{"compound": "organosilicate glass (SiCOH) with two methyl groups to three Si (modelled as Si27C18O45H54)", "system": "one N2 molecule, at one cell's lowest site, centred 3.1 Å from the nearest atom of the undisturbed glass, closest contact N to H 2.91 Å, at rest", "method": "r2SCAN+rVV10", "remark": "the glass is a bond-switching model", "highest harmonic vibrational wavenumber of the guest in the rigid glass [cm^-1]": 2490, "2nd highest harmonic frequency of the guest (host atoms fixed) [cm^-1]": 60, "harmonic wavenumber ν̃ of the 3rd highest guest mode in a rigid glass matrix [cm^-1]": 40, "ω_harm of the guest (4th highest mode, fixed host) [cm^-1]": 40, "ω_harm of the guest (5th highest mode, fixed host) [cm^-1]": 30}
{"compound": "a-Al2O3 slab with 7.2 surface OH per nm²", "system": "tricarbonyl(cycloheptatriene)molybdenum adsorbed on a full inhibitor layer of ethanol (bound by EtOH + OH* → C2H5O* + H2O; 5.4 per nm²), 1.11 nm² cell", "method": "transition-state theory on ωB97M-V//r2SCAN+rVV10", "remark": "not checked against measurements; one patch of a glass that a learned potential made; the slab has a lower form; with estimated vibrations", "Arrhenius E_a for molecular desorption at 250 °C [eV]": 0.66, "log10 k_des (k_des in s⁻¹) for desorption of the intact molecule at 150 °C": 10.1, "log10 k_des (k_des in s⁻¹) for desorption of the intact molecule at 250 °C": 11.6, "log10 k_des (k_des in s⁻¹) for desorption of the intact molecule at 350 °C": 12.6}
{"compound": "interstitial C near the interface of SiO2 on the polar faces of 4H-SiC", "system": "2.4 Å into the 4H-SiC from interface 2, the C face, (000-1), of 4H-SiC against SiO2, bonded to 2 C at charge +2, bonded to 2 C + 2 Si at charge -2", "method": "HISS", "remark": "one site in one model; the same calculation in HSE06 missed its lab check", "thermodynamic transition level ε(+2/+1) relative to the 4H-SiC valence band maximum [eV]": 1.32, "thermodynamic transition level ε(+1/0) relative to the 4H-SiC valence band maximum [eV]": 1.64, "thermodynamic transition level ε(0/-1) relative to the 4H-SiC valence band maximum [eV]": 3.18}
{"compound": "underdense amorphous InGaZnO4 of density 5.53 g/cm³", "system": "Zn atom (bonded to 4 O at 1.86 to 2.06 Å), defect-free, quenched sample 3", "method": "LAK on r2SCAN geometries", "remark": "such values missed their lab check; a learned potential made the glass", "nuclear quadrupole coupling constant C_Q of ⁶⁷Zn [MHz]": -28.2}
{"compound": "the gas-phase dissociation B(SiCl3)Cl2 → BCl2 + SiCl3", "method": "CCSD(T)//ωB97X-D3(BJ)", "remark": "not checked against measurements", "dissociation energy at 0 K [eV]": 3.77}
{"compound": "BaNb4O6", "space_group": "P4/mmm", "system": "r2SCAN structure", "method": "LAK", "ballistic-limit conductance per cross-sectional area, current crossing the (001) plane [×10¹⁵ S/m²]": 0.240, "ballistic-limit conductance per cross-sectional area, current crossing the (100) plane [×10¹⁵ S/m²]": 0.314, "ballistic-limit conductance per cross-sectional area, current crossing the (110) plane [×10¹⁵ S/m²]": 0.272, "ballistic-limit conductance per cross-sectional area, current crossing the (101) plane [×10¹⁵ S/m²]": 0.315, "ballistic-limit conductance per cross-sectional area, current crossing the (111) plane [×10¹⁵ S/m²]": 0.289}
{"compound": "alpha-quartz SiO2", "space_group": "P3221", "system": "Se on O's site, net spin 1 μB at charge +1 and 0 μB at charge 0", "method": "DFT-HSE06", "remark": "such values missed their lab check", "lattice relaxation energy in charge state +1, starting from the relaxed structure of charge state 0 [eV]": 0.99, "electron–phonon coupling strength (Huang–Rhys factor) in charge state +1, from the geometry of charge state 0": 19, "effective phonon energy ħΩ in charge state +1, along the +1/0 configuration coordinate [meV]": 42, "lattice relaxation energy in charge state 0, starting from the relaxed structure of charge state +1 [eV]": 1.03, "electron–phonon coupling strength (Huang–Rhys factor) in charge state 0, from the geometry of charge state +1": 18, "effective phonon energy ħΩ in charge state 0, along the +1/0 configuration coordinate [meV]": 45}
{"compound": "gaseous RuH(Me-amd)2Cl(CO)", "system": "Me-amd: N,N'-dimethylacetamidinate", "method": "ωB97X-D3(BJ)", "remark": "a species has a lower, rearranged form", "magnitude of the dipole moment [D]": 0.26}
{"compound": "gaseous iPrCpH", "system": "name: 1-isopropylcyclopentadiene", "method": "binary-encounter-Bethe (BEB) theory on Hartree-Fock orbitals with an ωB97M-V threshold", "remark": "not checked against measurements", "position of the maximum in the electron ionisation cross-section [eV]": 74}
{"compound": "amorphous In-Ga-Zn oxide (In:Ga:Zn = 2:1:3)", "system": "O atom (bonded to 1 In, 1 Ga and 2 Zn; 3.33 Å from the defect) at an O vacancy holding one H (charge +1; as H on metal; the missing O was bonded to 2 In and 1 Zn; nearest metals Zn at 1.8 Å, In at 2.0 Å, In at 2.3 Å, In at 3.3 Å and Zn at 3.5 Å)", "method": "LAK on r2SCAN geometries", "remark": "such values missed their lab check; a learned potential made the glass", "¹⁷O QCC (C_Q) [MHz]": -1.33}
{"compound": "complex of one oxygen vacancy and 2 hydrogen atoms near the a-Al2O3/a-In3GaZn2O8 interface", "system": "0.4 Å into the amorphous In3GaZn2O8 from interface 1", "method": "DFT-HSE06", "remark": "one site in one model; the passivant doesn't stay bonded at the defect", "total spin moment in charge state +3 [μB]": 1, "largest atomic Hirshfeld spin population, on Ga, charge state +3 [μB]": 0.44}
{"compound": "zinc-blende GaAs", "system": "tin substitutional on arsenic, charge -1, no free-carrier scattering, 1e20 defects/cm³", "method": "PBEsol (partly with r2SCAN force constants) + T-matrix and Boltzmann transport", "remark": "the same calculation in r2SCAN missed its lab check on dopants that give free carriers; the defect's scattering is probably a little low", "loss of lattice thermal conductivity (LTC) at 300 K [%]": 27, "added lattice thermal resistivity Δ(1/κ_L) at 300 K [m K/kW]": 11}
{"compound": "Al,Ta:HfO2, orthorhombic Pbcn, 3.12% Al + 3.12% Ta on cation sites", "system": "stress-free, one quasi-random Hf30AlTaO64 cell", "method": "DFT-PBEsol", "remark": "not checked against measurements", "energy relative to the polar orthorhombic Pca2_1 phase [meV per formula unit]": 39.7}
{"compound": "β-Si3N4(0001) terminated with 6.0 NH2 and 6.0 NH groups per nm²", "system": "reaction Hf-N-H* + TaCl5 → Hf-N-TaCl4* + HCl (next cycle's ligand exchange; following N-H* + HfCl4 → N-HfCl3* + HCl and then N-HfCl3* + NH3 → N-HfCl2(NH2)* + HCl and then N-HfCl2(NH2)* + NH3 → N-HfCl(NH2)2* + HCl and then N-HfCl(NH2)2* + NH3 → N-Hf(NH2)3* + HCl; the grafted Hf is bonded to one N and two NH2 of the surface), 1.50 nm² cell", "method": "transition-state theory on HSE06-D3(BJ)//r2SCAN+rVV10", "remark": "r2SCAN+rVV10 missed its lab check on barriers; a higher saddle may lie on the way; other bonds change too; the products lie above the transition state", "log10 of the rate constant in s⁻¹ from the adsorbed state at 100 °C": 7.2, "log10 of the rate constant in s⁻¹ from the adsorbed state at 200 °C": 8.6, "log10 of the rate constant in s⁻¹ from the adsorbed state at 300 °C": 9.6, "log10 of the rate constant in s⁻¹ from the adsorbed state at 400 °C": 10.3}
{"compound": "additional aluminum atom in the amorphous MgAl2O4 matrix", "system": "mean over cells' lowest sites", "method": "PBEsol on r2SCAN geometries", "remark": "not checked against measurements; a learned potential made the glass; a charge between them is left out, as it didn't stay on the guest", "(+3/+1) thermodynamic transition level above the valence band edge [eV]": 2.89}
{"compound": "reaction MoCpN(CO)2* → MoN(CO)2* + (Cp)* on Mo(110)", "method": "r2SCAN+rVV10//rev-vdW-DF2", "remark": "this method puts whole depositions too far uphill", "reaction energy E_rxn, non-interacting separate adsorbates [eV]": 0.69}
{"compound": "amorphous In2O3", "system": "nearest metal to an H on metal at interstitial H (charge -1)", "method": "LAK on r2SCAN geometries", "remark": "such values missed their lab check, which had only other elements; a learned potential made the glass; some sites include a lasting rearrangement of the glass; most sites probably have a lower form", "¹¹⁵In C_Q magnitude (mean of 16 In sites) [MHz]": 210, "min. absolute ¹¹⁵In QCC (C_Q, 16 In sites) [MHz]": 78, "maximum magnitude of the ¹¹⁵In quadrupolar coupling constant C_Q over 16 In sites [MHz]": 342, "spread (1 s.d.) in the absolute value of the nuclear quadrupole coupling constant C_Q of ¹¹⁵In among 16 sites where the atom is indium [MHz]": 74, "size of the quadrupole coupling C_Q of ¹¹⁵In (mean over the 4 sites where it's bonded to 4 O and 1 H) [MHz]": 183, "size of the quadrupole coupling C_Q of ¹¹⁵In (mean over the 11 sites where it's bonded to 5 O and 1 H) [MHz]": 218}
{"compound": "the gas-phase dissociation SnF4(PH3) → SnF4 + PH3", "method": "B2GP-PLYP-D3(BJ)//ωB97X-D3(BJ)", "remark": "not checked against measurements", "dissociation energy at 0 K [eV]": 0.62}
{"compound": "reaction Ir(cod)Cp(g) + 5/4 CH3CH(CH3)OH(g) → Ir(s) + 13/8 cod(g) + 5/4 CH3C(CH2)OH(g)", "system": "cod: 1,5-cyclooctadiene", "method": "optB88-vdW//rev-vdW-DF2", "remark": "this method missed its lab check, putting depositions too far uphill", "reaction energy (electronic) [eV]": 0.36, "Δ_rG at 200 °C, p_i = 1 bar for every gas [eV]": -0.27, "Δ_rG at 300 °C, p_i = 1 bar for every gas [eV]": -0.40, "Δ_rG at 400 °C, p_i = 1 bar for every gas [eV]": -0.53}
{"compound": "an O vacancy near the interface of SiO2 on the polar faces of GaN", "system": "2.5 Å into the amorphous SiO2 from interface 1, the Ga face, (0001), of GaN against SiO2, at a site bonded to 2 Si", "method": "DFT-r2SCAN", "remark": "one site in one model; a lower state of another sort isn't counted; the defect moves or rebonds away from this site; a charge may be bound only by the small cell; the same calculation in HSE06 missed its lab check", "defect transition level (+2/0) above E_V of GaN [eV]": 1.08}
{"compound": "lone Pt atom on a one-layer-thick, defect-free h-BN membrane without a substrate", "system": "at the transition state for passing through", "method": "r2SCAN+rVV10", "normal distance to the central plane of the 2D layer [Å]": 1.59, "Q_B(Pt) [e]": -0.18, "Hirshfeld spin population of Pt, N↑ − N↓ [μB]": 0.00, "M_tot [μB]": 0, "minimum Pt–B distance [Å]": 2.00, "minimum Pt–N distance [Å]": 2.03}
{"compound": "gaseous Sc(MeCp)3", "system": "name: tris(methylcyclopentadienyl)scandium", "method": "ωB97M-V//ωB97X-D3(BJ)", "C 2p contribution to the hole orbital after ionisation without geometry relaxation [%]": 98, "root-mean-square orbital radius r_rms of the electron removed by vertical ionization [Å]": 2.8}
{"compound": "Mo(CO)4* → Mo(CO)3* + CO* on the Si-terminated (10-11) surface of hexagonal MoSi2", "method": "harmonic transition-state theory on optB88-vdW//rev-vdW-DF2", "remark": "the same calculation in rev-vdW-DF2 missed its lab check on barriers", "log10(k_1/s⁻¹), forward step, T = 200 °C": 7.7, "log10(k_1/s⁻¹), forward step, T = 300 °C": 8.8, "log10(k_1/s⁻¹), forward step, T = 400 °C": 9.5, "common logarithm of the rate constant of the back reaction in s⁻¹ per site, at 300 °C and unit coverages": 1.7}
{"compound": "a-In-Zn-O (cation ratio In:Zn = 1:3)", "system": "O atom (neighbours Zn at 1.96 Å (which has 3 O), In at 2.12 Å (5 O), Zn at 2.20 Å (4 O), In at 2.24 Å (6 O); 2.62 Å from the defect) at an O vacancy (charge +1; the missing O was bonded to 4 Zn; nearest metals Zn at 1.7 Å, Zn at 2.0 Å, Zn at 2.4 Å, Zn at 2.5 Å and Zn at 3.4 Å)", "method": "HSE06 on r2SCAN geometries", "remark": "a learned potential made the glass; this form is never the stable one in HSE06", "s-projected atomic spin population (PAW sphere) [electrons]": 0.007, "p-electron spin moment of the atom within its PAW sphere [electrons]": 0.031}
{"compound": "amorphous indium gallium zinc oxide with an atomic ratio of In:Ga:Zn = 4:2:3", "system": "11 non-hydroxyl O atoms (those within 4 Å of the defect) at interstitial H (charge +1; as a hydroxyl; nearest metals Ga at 2.4 Å, Zn at 2.5 Å, In at 2.5 Å, Zn at 2.7 Å and In at 2.7 Å)", "method": "DFT-r2SCAN", "remark": "not checked against measurements; a learned potential made the glass; without the cell's charged background, about 0.2 eV higher per unit of positive charge", "mean initial-state O 1s core-level shift (CLS) in binding energy vs. the same atoms without the defect [eV]": 0.11}
{"compound": "bare ruthenium(0001)", "system": "inhibitor layer of 1-octanethiol (bound by OctSH → C8H17S* + ½ H2), 1.57 nm² cell", "method": "optB88-vdW//r2SCAN+rVV10", "remark": "r2SCAN+rVV10 missed its lab check on layers' densities and losses", "differential adsorption reaction energy per molecule, 0 → 0.6 molecules/nm² (negative = exothermic) [eV]": -3.08, "differential adsorption reaction energy per molecule, 0.6 → 1.3 molecules/nm² (negative = exothermic) [eV]": -3.17, "differential adsorption reaction energy per molecule, 1.3 → 1.9 molecules/nm² (negative = exothermic) [eV]": -2.92, "differential adsorption reaction energy per molecule, 1.9 → 2.5 molecules/nm² (negative = exothermic) [eV]": -2.03, "differential adsorption reaction energy per molecule, 2.5 → 3.2 molecules/nm² (negative = exothermic) [eV]": -2.94, "differential adsorption reaction energy per molecule, 3.2 → 3.8 molecules/nm² (negative = exothermic) [eV]": -2.79}
{"compound": "zircon-type HfSiO4", "system": "phosphorus substitutional on silicon, net spin 1 μB at charge 0 and 0 μB at charge -1", "method": "DFT-HSE06", "remark": "one charge is never the lowest (negative U); it has rearranged away from the named sites", "mass-weighted structural difference ΔQ = (Σ m_i ΔR_i²)^½ between charge states 0 and -1 [amu^½ Å]": 7.60, "peak atomic displacement for the 0/-1 charge-state pair [Å]": 0.97}
{"compound": "gas-phase reaction HfCp2(OH)2 → HfCp2(OH) + OH", "method": "a collision-limit estimate on ωB97M(2)//PBE0-D3(BJ)", "remark": "not checked against measurements", "log10 of an upper bound on the high-pressure rate constant in s⁻¹ at 200 °C": -33.0, "log10 of an upper bound on the high-pressure rate constant in s⁻¹ at 300 °C": -24.0, "log10 of an upper bound on the high-pressure rate constant in s⁻¹ at 400 °C": -17.7}
{"compound": "CoCp(CO) adsorbed on Si-terminated CoSi2(111)", "method": "r2SCAN+rVV10//rev-vdW-DF2", "remark": "the same calculation in rev-vdW-DF2 missed its lab check", "ΔE_f [Co(s), CH4(g), H2O(g), H2(g) reference] [eV]": 7.22}
{"compound": "reaction Rh(hfac)(CO)2* → Rh(CF3C(O)CC(CF3)O)(CO)2* + H* on Rh(111)", "system": "hfac: hexafluoroacetylacetonate", "method": "rev-vdW-DF2", "remark": "this method missed its lab check", "activation energy from the adsorbed reactant [eV]": 1.36, "TS energy vs. gas-phase reactant [eV]": -2.02}
{"compound": "wurtzite AlN containing 8.33 at.% indium relative to total cations", "system": "(0001) film at +3% biaxial strain, one quasi-random Al44In4N48 cell, single domain", "method": "r2SCAN+rVV10", "e33 (clamped-ion) [C/m2]": -0.32, "e33, ionic part [C/m2]": 2.36, "C33 at fixed internal atomic coordinates [GPa]": 406}
{"compound": "aluminum- and scandium-doped Pca2_1 Hf0.5Zr0.5O2 with the two dopants on 6.25% and 6.25% of the cation sites respectively and 3.12% of the O sites vacant for charge compensation", "system": "stress-free, one quasi-random Hf14Zr14Al2Sc2O62 cell, single domain, axis 1 the long one and 3 along the polarization as counted from fluorite", "method": "r2SCAN+rVV10", "remark": "not checked against measurements; a more distorted form of the stress-free polar phase is lower", "stiffness matrix element C44 [GPa]": 64, "stiffness matrix element C55 [GPa]": 52, "stiffness matrix element C66 [GPa]": 101}